Calculations on alpha-Zr in P63/mmc with RPBE (remark: without LO-TO splitting) yield a highest Γ-point phonon frequency of 151 cm^-1.